First-principles data

- Sc6Ru4CuAu [I4/mmm], +4.5% shear strain between [100] and [001]: GGA-PBEsol density of states within about 0.4 eV of the Fermi level 0.492 states/eV per atom, energy relative to the unstrained cell 5.891 meV/atom, shear stress 2.515 GPa
- Ru<sub>3</sub>Ti<sub>3</sub>GeSi<sub>2</sub> [P-62m]: r²SCAN density of states within about 0.2 eV of the Fermi level 0.534 states/eV per atom
- C<sub>10</sub>H<sub>8</sub>N<sub>2</sub> [P2<sub>1</sub>/c], +1% uniaxial strain along [001]: r2SCAN+D3(BJ) energy relative to the unstrained cell 0.009 meV/atom, uniaxial stress, positive in tension 0.109 GPa
- C<sub>4</sub>H<sub>5</sub>NO<sub>4</sub>Se [P-1], +2.4% uniaxial strain along [010], other dimensions held: rVV10 energy relative to the unstrained cell 0.386 meV/atom, uniaxial stress, positive in tension 0.452 GPa
- Mg2HgSSe2 [Cmc21]: HSE06 mean electron effective mass 0.21 electron masses
- W<sub>3</sub>Zr<sub>3</sub>C<sub>5</sub> [Cm], +1% biaxial strain in the (001) plane: r²SCAN volume 12.7 Å³ per atom
- Sb<sub>2</sub>TeO<sub>6</sub> [Aea2]: r²SCAN density 6.360 g/cm³, lattice constant c 5.397 Å, mean distance from the Sb site to its 6 nearest neighbours 2.351 Å
- Cr<sub>2</sub>Ti [Fd-3m]: r2SCAN-L density of states within about 0.2 eV of the Fermi level 0.549 states/eV per atom